First-principles data

Cu2O(100) with 5.6 bridging OH per nm² (a model of copper's native oxide), carrying the product of O-H* + WF6 → O-WF5* + HF, reaction WF5* + H2 → WHF4* + HF, 1.43 nm² cell, gas at 10 Pa by transition-state theory on HSE06-D3(BJ)//r2SCAN+rVV10 (remark: not checked against measurements; the path was followed in a higher electronic state) => Arrhenius activation energy of the reaction from the adsorbed state (250 °C) 1.59 eV, log10 of the rate constant of the reaction from the adsorbed state in s⁻¹ (250 °C) -5.2, log10 of the reverse rate constant in s⁻¹ (250 °C) 10.9, log10 of the reaction probability per collision (250 °C) -17.9
amorphous HfO2 with 6.7 OH per nm², reaction [C3H7O]* + Hf(NMe2)4 → NMe2* + [C3H7O]Hf(NMe2)3 (Hf(NMe2)4 = tetrakis(dimethylamido)hafnium) at a full inhibitor layer of isopropanol (bound by iPrOH + OH* → C3H7O* + H2O; 5.0 per nm²), 1.19 nm² cell, gas at 10 Pa by transition-state theory on HSE06-D3(BJ)//r2SCAN+rVV10 (remark: not checked against measurements; from a constrained structure, not a true saddle; one patch of a glass that a learned potential made; the top may be a constrained point on the way into the layer; with estimated vibrations) => Arrhenius activation energy of the reaction from the adsorbed state (250 °C) 2.84 eV, log10 of the rate constant of the reaction from the adsorbed state in s⁻¹ (250 °C) -19.9, log10 of the reverse rate constant in s⁻¹ (250 °C) -7.2, log10 of the reaction probability per collision (250 °C) -32.6
amorphous WO3 with 4.1 OH per nm² (a model of tungsten's native oxide), carrying the product of MoO2(acac)2 → MoO2(acac)* + acac*, reaction MoO2(acac)* + H2 → MoHO2* + Hacac, cell footprint 1.46 nm², gas pressure set to 10 Pa by transition-state theory on rev-vdW-DF2//r2SCAN+rVV10 (remark: not checked against measurements; one patch of a glass that a learned potential made; the precursor's own reaction is doubtful) => Arrhenius activation energy of the reaction from the adsorbed state (250 °C) 1.08 eV, log10 of the rate constant of the reaction from the adsorbed state in s⁻¹ (250 °C) -0.3, log10 of the reverse rate constant in s⁻¹ (250 °C) 12.2, log10 of the reaction probability per collision (250 °C) -13.0
clean (110) facet of W, reaction HfCl4 → HfCl3* + Cl* at a full inhibitor layer of trimethylamine (bound by NMe3 → C3H8N* + ½ H2; 3.4 per nm²), cell footprint 1.48 nm², gas pressure set to 10 Pa by transition-state theory on r2SCAN+rVV10 (remark: not checked against measurements; from a constrained structure, not a true saddle; the inhibitors move aside, over an unknown barrier; the top may be a constrained point on the way into the layer; with estimated vibrations) => Arrhenius activation energy of the reaction from the adsorbed state (250 °C) 0.21 eV, log10 of the prefactor of the reaction from the adsorbed state in s⁻¹ (250 °C) 11.6
amorphous Al2O3 surface bearing 7.2 OH groups per nm², reaction O-H* + InCp → O-In* + CpH (InCp = (cyclopentadienyl)indium) at a full inhibitor layer of aniline (bound by aniline + OH* → C6H6N* + H2O; 4.5 per nm²), less one molecule per cell,, cell footprint 1.11 nm², gas pressure set to 10 Pa by transition-state theory on HSE06-D3(BJ)//r2SCAN+rVV10 (remark: not checked against measurements; one patch of a glass that a learned potential made; the slab has a lower form; with estimated vibrations) => Arrhenius activation energy of the reaction from the adsorbed state (250 °C) 0.90 eV, log10 of the rate constant of the reaction from the adsorbed state in s⁻¹ (250 °C) 3.7, log10 of the reverse rate constant in s⁻¹ (250 °C) -1.2, log10 of the reaction probability per collision (250 °C) -8.8
clean (100) surface of TiN, reaction Mo(cht)(CO)3 → Mo(cht)(CO)2* + CO* (and then CO leaves to the gas; Mo(cht)(CO)3 = tricarbonyl(cycloheptatriene)molybdenum) at a full inhibitor layer of acetylacetone (enol) (bound by Hacac → C5H7O2* + ½ H2; 3.4 per nm²), less one molecule per cell,, cell footprint 1.78 nm², gas pressure set to 10 Pa by transition-state theory on r2SCAN+rVV10 (remark: not checked against measurements; a spectator ligand has slipped on or left its metal; with estimated vibrations) => Arrhenius activation energy of the reaction from the adsorbed state (250 °C) 1.25 eV, log10 of the prefactor of the reaction from the adsorbed state in s⁻¹ (250 °C) 13.1, log10 of the rate constant of the reaction from the adsorbed state in s⁻¹ (250 °C) 1.0, log10 of the reverse rate constant in s⁻¹ (250 °C) 7.4, Arrhenius activation energy of desorption of the gaseous product (250 °C) 0.94 eV, log10 of the prefactor of desorption of the gaseous product in s⁻¹ (250 °C) 15.8
Mo(110)-(2×1)-O (0.5 ML, threefold hollow sites), reaction HfCl4 → HfCl3* + Cl* at a full inhibitor layer of aniline (bound by aniline → C6H6N* + ½ H2; 3.9 per nm²), less one molecule per cell,, cell footprint 1.82 nm², gas pressure set to 10 Pa by transition-state theory on rev-vdW-DF2//r2SCAN+rVV10 (remark: not checked against measurements; from a constrained structure, not a true saddle; the top may be a constrained point on the way into the layer; with estimated vibrations) => Arrhenius activation energy of the reaction from the adsorbed state (250 °C) 0.55 eV, log10 of the rate constant of the reaction from the adsorbed state in s⁻¹ (250 °C) 6.8, log10 of the reverse rate constant in s⁻¹ (250 °C) 4.4, log10 of the forward rate per site in s⁻¹, ignoring the reverse reaction (250 °C) -1.5
amorphous SiO2 surface bearing 4.1 OH groups per nm², reaction O-H* + Cu(dmap)2 → O-Cu(dmap)* + Hdmap (Cu(dmap)2 = bis(1-dimethylamino-2-propoxo)copper) at a full inhibitor layer of (dimethylamino)trimethylsilane (bound by SiMe3(NMe2) + H* → SiC3H9* + C2H7N; 2.8 per nm²), less one molecule per cell,, cell footprint 1.45 nm², gas pressure set to 10 Pa by transition-state theory on rev-vdW-DF2//r2SCAN+rVV10 (remark: not checked against measurements; an unconfirmed saddle; one patch of a glass that a learned potential made; the slab has a lower form; with estimated vibrations) => Arrhenius activation energy of the reaction from the adsorbed state (250 °C) 1.02 eV, log10 of the rate constant of the reaction from the adsorbed state in s⁻¹ (250 °C) 2.1, log10 of the reaction probability per collision (250 °C) -8.7
amorphous MoO3 with 4.1 OH per nm² (a model of molybdenum's native oxide), reaction RuCp2 → C10H9Ru* + H* (by C-H scission, and then H2O leaves to the gas, taking the surface's OH with it; RuCp2 = bis(cyclopentadienyl)ruthenium), 1.46 nm² cell, gas at 10 Pa by transition-state theory on rev-vdW-DF2//r2SCAN+rVV10 (remark: this method missed its lab check on sticking probabilities; a lower path may exist; a spin crossing wasn't calculated; a structure isn't fully relaxed; an electron probably moves on adsorption; from a constrained structure, not a true saddle; its electronic state is in doubt; one patch of a glass that a learned potential made; the adsorbed molecule is an ion; the path was followed in a higher electronic state; with estimated vibrations) => Arrhenius activation energy of the reaction from the adsorbed state (250 °C) 1.45 eV, log10 of the rate constant of the reaction from the adsorbed state in s⁻¹ (250 °C) -1.8
clean (0001) facet of Ru, reaction Hf(OiPr)4 → C12H27HfO4* + H* (by C-H scission; Hf(OiPr)4 = tetraisopropoxohafnium) at a full inhibitor layer of (dimethylamino)trimethylsilane (bound by SiMe3(NMe2) → SiC5H14N* + ½ H2; 1.9 per nm²), cell footprint 1.57 nm², gas pressure set to 10 Pa by transition-state theory on r2SCAN+rVV10 (remark: not checked against measurements; an unconfirmed saddle; the inhibitors move aside, over an unknown barrier; with estimated vibrations) => Arrhenius activation energy of the reaction from the adsorbed state (250 °C) 0.60 eV, log10 of the rate constant of the reaction from the adsorbed state in s⁻¹ (250 °C) 5.6
amorphous Si3N4 with 4.3×10¹⁴ cm⁻² NH2 and 4.3×10¹⁴ cm⁻² NH, reaction N-H* + Ru(EtCp)2 → N-Ru(EtCp)* + EtCpH (Ru(EtCp)2 = bis(ethylcyclopentadienyl)ruthenium) at a full inhibitor layer of (3-aminopropyl)triethoxysilane (bound by APTES → SiC9H22NO3* + H*; 1.7 per nm²), cell footprint 1.16 nm², gas pressure set to 10 Pa by transition-state theory on rev-vdW-DF2//r2SCAN+rVV10 (remark: not checked against measurements; an unconfirmed saddle; its edge-sharing tetrahedra may be unusually reactive; one patch of a glass that a learned potential made; the reference layer relaxed to a lower form; the slab has a lower form; with estimated vibrations) => Arrhenius activation energy of the reaction from the adsorbed state (250 °C) 2.63 eV, log10 of the rate constant of the reaction from the adsorbed state in s⁻¹ (250 °C) -12.4, log10 of the reverse rate constant in s⁻¹ (250 °C) 11.1, log10 of the reaction probability per collision (250 °C) -24.2
monoclinic ZrO2(-111), hydroxylated (4.5 bridging OH per nm²), reaction O-H* + MoCl5 → O-MoCl4* + HCl at a full inhibitor layer of ethanol (bound by EtOH + OH* → C2H5O* + H2O; 4.5 per nm²), less one molecule per cell,, cell footprint 1.33 nm², gas pressure set to 10 Pa by transition-state theory on optB88-vdW//r2SCAN+rVV10 (remark: not checked against measurements; with estimated vibrations) => Arrhenius activation energy of the reaction from the adsorbed state (400 °C) 0.21 eV, log10 of the rate constant of the reaction from the adsorbed state in s⁻¹ (400 °C) 12.1, log10 of the reverse rate constant in s⁻¹ (400 °C) 8.1, log10 of the reaction probability per collision (400 °C) 0.0
hydroxylated (0001) face of hexagonal La2O3 at an areal OH density of 10.0 nm⁻², reaction [C6H6N]* + MoCl5 → Cl* + [C6H6N]MoCl4 at a full inhibitor layer of aniline (bound by aniline + OH* → C6H6N* + H2O; 3.3 per nm²), cell footprint 1.20 nm², gas pressure set to 10 Pa by transition-state theory on optB88-vdW//r2SCAN+rVV10 (remark: not checked against measurements; from a constrained structure, not a true saddle; the adsorbed precursor is ionized, so this holds only at about one per cell; the constraint may raise the top; the slab has a lower form; the surface has many forms, and lower ones may exist; with estimated vibrations) => Arrhenius activation energy of the reaction from the adsorbed state (400 °C) 0.34 eV, log10 of the rate constant of the reaction from the adsorbed state in s⁻¹ (400 °C) 8.6
bare C54-phase TiSi2(001), reaction HfCp(OMe)3 → C8H13HfO3* + H* (by C-H scission; HfCp(OMe)3 = (cyclopentadienyl)trimethoxohafnium), cell footprint 1.57 nm², gas pressure set to 10 Pa by transition-state theory on r2SCAN+rVV10 (remark: this method missed its lab check on sticking probabilities; other bonds change too; the slab has a lower form) => Arrhenius activation energy of the reaction from the adsorbed state (250 °C) 0.84 eV, log10 of the prefactor of the reaction from the adsorbed state in s⁻¹ (250 °C) 13.2, log10 of the rate constant of the reaction from the adsorbed state in s⁻¹ (250 °C) 5.1, log10 of the reverse rate constant in s⁻¹ (250 °C) 7.3, log10 of the reaction probability per collision (250 °C) 0.0
bare Co(0001), reaction [C4H9O3P]H* + MoCl5 → [C4H9O3P]MoCl4* + HCl at a full inhibitor layer of butylphosphonic acid (bound by BuPO3H2 → PC4H10O3* + ½ H2; 5.4 per nm²), less one molecule per cell,, 1.47 nm² cell, gas at 10 Pa by transition-state theory on r2SCAN+rVV10 (remark: not checked against measurements; an upper limit; each molecule is taken to wait as the bound ion; from a constrained structure, not a true saddle; the adsorbed precursor is ionized, so this holds only at about one per cell; the top may be a constrained point on the way into the layer; with estimated vibrations) => Arrhenius activation energy of the reaction from the adsorbed state (400 °C) 1.05 eV, log10 of the prefactor of the reaction from the adsorbed state in s⁻¹ (400 °C) 12.5, log10 of the rate constant of the reaction from the adsorbed state in s⁻¹ (400 °C) 4.6
bare NiAl(110), reaction Hf(NMe2)4 → Hf(NMe2)3* + NMe2* (Hf(NMe2)4 = tetrakis(dimethylamido)hafnium) at a full inhibitor layer of butanethiol (bound by BuSH → C4H9S* + ½ H2; 6.5 per nm²), less one molecule per cell,, 0.92 nm² cell, gas at 10 Pa by transition-state theory on optB88-vdW//r2SCAN+rVV10 (remark: not checked against measurements; a lower path may exist; a surface atom is drawn up, over an unknown barrier; an inhibitor lifts off the surface, over an unknown barrier; an unconfirmed saddle; includes a rearrangement of the surface; the inhibitors move aside, over an unknown barrier; the reference layer relaxed to a lower form; with estimated vibrations) => Arrhenius activation energy of the reaction from the adsorbed state (250 °C) 2.39 eV, log10 of the rate constant of the reaction from the adsorbed state in s⁻¹ (250 °C) -14.5, log10 of the forward rate per site in s⁻¹, ignoring the reverse reaction (250 °C) -19.8
Si(110) slab with one H adsorbed on each Si atom of the top layer, reaction Si-H* + GeCl4 → Si-Cl* + GeHCl3, cell footprint 1.25 nm², gas pressure set to 10 Pa by transition-state theory on optB88-vdW//r2SCAN+rVV10 (remark: r2SCAN+rVV10 missed its lab check on sticking probabilities) => Arrhenius activation energy of the reaction from the adsorbed state (250 °C) 1.62 eV, log10 of the rate constant of the reaction from the adsorbed state in s⁻¹ (250 °C) -3.5, log10 of the reverse rate constant in s⁻¹ (250 °C) -7.8, log10 of the reaction probability per collision (250 °C) -16.2
bare W2N(001) isostructural with tetragonal β-Mo2N, reaction MoO2Cl2 → MoO2Cl* + Cl* at a full inhibitor layer of (dimethylamino)trimethylsilane (bound by SiMe3(NMe2) → SiC5H14N* + ½ H2; 2.0 per nm²), cell footprint 1.46 nm², gas pressure set to 10 Pa by transition-state theory on r2SCAN+rVV10 (remark: not checked against measurements; from a constrained structure, not a true saddle; its electronic state is in doubt; the slab has a lower form; with estimated vibrations) => Arrhenius activation energy of the reaction from the adsorbed state (400 °C) 1.30 eV, log10 of the prefactor of the reaction from the adsorbed state in s⁻¹ (400 °C) 13.2, log10 of the rate constant of the reaction from the adsorbed state in s⁻¹ (400 °C) 3.5, log10 of the reverse rate constant in s⁻¹ (400 °C) 4.5, log10 of the forward rate per site in s⁻¹, ignoring the reverse reaction (400 °C) 3.4
disordered RuO2 layer on Ru(0001), with 3.8 OH per nm² (a model of ruthenium's native oxide), reaction O-H* + HfCpCl3 → O-HfCl3* + CpH (HfCpCl3 = trichloro(cyclopentadienyl)hafnium), 1.57 nm² cell, gas at 10 Pa by transition-state theory on optB88-vdW//r2SCAN+rVV10 (remark: r2SCAN+rVV10 missed its lab check on sticking probabilities; a structure isn't fully relaxed; includes a change of the surface's moments; its electronic state is in doubt; one patch of a glass that a learned potential made) => Arrhenius activation energy of the reaction from the adsorbed state (250 °C) 0.87 eV, log10 of the rate constant of the reaction from the adsorbed state in s⁻¹ (250 °C) 5.0
AlN(0001), with NH2 on three in four of the top Al atoms and NH3 on the rest, carrying the product of Ru(chd)(CO)3 → Ru(chd)(CO)2* + CO, reaction Ru(chd)(CO)2* + H2 → Ru(chd)(CO)2(H2) (which leaves the surface), cell footprint 1.00 nm², gas pressure set to 10 Pa by transition-state theory on rev-vdW-DF2//r2SCAN+rVV10 (remark: not checked against measurements; a barrierless path may exist; the polar slab has an unscreened field; the surface rearranged as it relaxed) => Arrhenius activation energy of the reaction from the adsorbed state (250 °C) 0.49 eV, log10 of the rate constant of the reaction from the adsorbed state in s⁻¹ (250 °C) 10.7, log10 of the reverse rate constant in s⁻¹ (250 °C) 11.7, log10 of the reaction probability per collision (250 °C) -2.6
clean (111) facet of Ir, reaction RuCp2 → C10H9Ru* + H* (by C-H scission; RuCp2 = bis(cyclopentadienyl)ruthenium), cell footprint 1.02 nm², gas pressure set to 10 Pa by transition-state theory on r2SCAN+rVV10 (remark: this method missed its lab check on sticking probabilities; a higher saddle may lie on the way; crowded by its periodic images; the adsorbed molecule has a nearly broken bond) => Arrhenius activation energy of the reaction from the adsorbed state (250 °C) 1.18 eV, log10 of the prefactor of the reaction from the adsorbed state in s⁻¹ (250 °C) 13.2, log10 of the rate constant of the reaction from the adsorbed state in s⁻¹ (250 °C) 1.8
bare Cu(111), reaction [C4H9S]* + AlHMe2 → Me* + [C4H9S]AlHMe (AlHMe2 = hydridodimethylaluminium) at a full inhibitor layer of butanethiol (bound by BuSH → C4H9S* + ½ H2; 6.1 per nm²), 1.48 nm² cell, gas at 10 Pa by transition-state theory on r2SCAN+rVV10 (remark: not checked against measurements; from a constrained structure, not a true saddle; the top may be a constrained point on the way into the layer; with estimated vibrations) => Arrhenius activation energy of the reaction from the adsorbed state (250 °C) 1.81 eV, log10 of the prefactor of the reaction from the adsorbed state in s⁻¹ (250 °C) 12.7, log10 of the rate constant of the reaction from the adsorbed state in s⁻¹ (250 °C) -4.7, log10 of the reaction probability per collision (250 °C) -18.6
Si0.5Ge0.5(100)-(2×1), with one H on each dimer atom, reaction Si-H* + MoO2Cl2 → Si-(MoO2Cl2·H)*, 1.22 nm² cell, gas at 10 Pa by transition-state theory on rev-vdW-DF2//r2SCAN+rVV10 (remark: this method missed its lab check on sticking probabilities; one random arrangement of the alloy; with estimated vibrations) => Arrhenius activation energy of the reaction from the adsorbed state (250 °C) 0.57 eV, log10 of the rate constant of the reaction from the adsorbed state in s⁻¹ (250 °C) 6.7, log10 of the reverse rate constant in s⁻¹ (250 °C) 5.5, log10 of the forward rate per site in s⁻¹, ignoring the reverse reaction (250 °C) -3.0